HSE12s predicts that a (110)-oriented surface of orthorhombic LiO (Pnma) (film 7.9 angstroms in thickness) (remark: doubtful: it includes the strain energy of another functional's geometry) has a specific surface energy of 0.83 J/m².